Calculated properties

Bi2Hg2PdPt (space group P-1) | r2SCAN+rVV10 | G-modulus 22 GPa | modulus of elasticity in tension 60 GPa
LaMgO6SrTa (space group P2_1) | r2SCAN | G-modulus 84 GPa | modulus of elasticity in tension 212 GPa
Ga5Pt6Zn (space group P-62m) | PBEsol | G-modulus 40 GPa | modulus of elasticity in tension 110 GPa
Cs2As6Te (space group P1) | r2SCAN+rVV10 | G-modulus 6 GPa | modulus of elasticity in tension 14 GPa